r2SCAN run on Cu2InO4Sc [P-3m1] finished: volume = 13.2 A^3/atom
PBEsol run on C2Cr2TiW [P4mm] finished: volume = 10.7 A^3/atom
TPSS run on O8Ti2VW [C222] (remark: doubtful: it includes the strain energy of another functional's geometry) finished: heat of formation = -2.54 eV atom⁻¹
optB88-vdW run on TiTaNb2N4 [P3m1] finished: near-Fermi-level density of states (DOS, window half-width ≈ 0.4 eV) = 0.382 states/eV per atom
PBE run on (0 1 0)-oriented CGe3Si2Sn2 surface [Cm], t_film = 9.7 Å finished: near-Fermi-level density of states (DOS, window half-width ≈ 0.2 eV) = 0.326 states/eV per atom
B3LYP run on ordered AlP0.75As0.25 [Amm2] finished: theoretical max. energy gap near EF = 2.725 eV, theoretical energy of the lowest unoccupied state relative to the highest occupied state = 2.725 eV
rev-vdW-DF2 run on Cl6CoSn [R3], two-dimensional (2D) nanosheet, 1L nanosheet finished: magnetic moment = 0.38 μB per atom
HSE06 run on (1 1 0)-oriented ordered Sc0.5In0.5N surface [P4/mmm], t_film = 9.1 Å finished: theoretical band gap = 0.96 eV
PBE+D3(BJ) run on SnGeSSe3 [P3m1], neutral Ge interstitial, 24-atom cell, from the pure elements finished: E_form = -0.27 eV
PBE run on spinel cadmium aluminum oxide, Ga-on-Cd substitution, 1-in-8 replacement (remark: doubtful) finished: total magnetic moment per cell = 0.094 μ_B, largest single-site spin moment (m_max) = 0.001 μ_B
LDA run on gallium monoselenide [P63/mmc] finished: near-Fermi-level density of states (DOS, window half-width ≈ 0.2 eV) = 0.299 states/eV per atom
PBE run on N3Nb2Ta [R32], neutral Ta vacancy, biaxially strained by -1% in the (0001) plane, cell of 24 atoms (remark: doubtful: the moment doesn't fit the electron count, so bands are partly filled on this k-mesh) finished: total magnetic moment per cell = 0.813 μ_B, largest single-site spin moment (m_max) = 0.096 μ_B